Calculations on Cu2Au5Al (space group Pbam) with r²SCAN yield a calculated density of 15.11 g cm⁻³, an E$_{hull}$ (compound itself excluded from the hull) of 11 meV atom⁻¹, a cohesive energy of 3.71 eV per atom and a DOS(E$_F$) of 0.28 per eV per atom.
With DFT-LDA, we obtain for hexagonal VPdAs (space group No. 189) a calculated density of 8.96 g cm⁻³, an E$_{hull}$ (compound itself excluded from the hull) of 171 meV atom⁻¹ and a DOS(E$_F$) of 0.98 per eV per atom.
With r²SCAN, we obtain for GaAlP2 (space group P-4m2) a calculated density of 3.23 g cm⁻³, an E$_{hull}$ (compound itself excluded from the hull) of 4 meV atom⁻¹ and a cohesive energy of 3.93 eV per atom.
With r²SCAN, we obtain for cubic dicesium selenide (Cs$_2$Se) (space group No. 225) a calculated density of 3.80 g cm⁻³, an E$_{hull}$ (compound itself excluded from the hull) of -173 meV atom⁻¹ and a cohesive energy of 2.58 eV per atom. When Cs2Se (phase not stated) is measured, the density is 4.39 g/cm³ (pycnometric) and the cohesive energy is 2.85 eV per atom (heats of formation).